Bi2TaO5 (space group P2/c) was studied in r2SCAN+rVV10, where its formation energy equals -2.10 eV per atom.
Cr2 Mg2 S5 (space group P6̄m2, No. 187) was studied in r2SCAN+rVV10, where its calculated least direct gap equals 1.81 eV.
Within DFT-r2SCAN, Ba1 Si2 Zr4 (space group P4/mmm, No. 123) is found to have a density of 5.36 g/cm³, an energy above competing phases of 295 meV/atom, a cohesive energy of 5.29 eV/atom and a states at Fermi level of 0.68 per eV per atom.
Ba1 O5 Zn4 (space group Pca2₁, No. 29) was studied in DFT-r2SCAN, where its density equals 5.80 g/cm³, its energy above competing phases equals 38 meV/atom and its cohesive energy equals 4.06 eV/atom.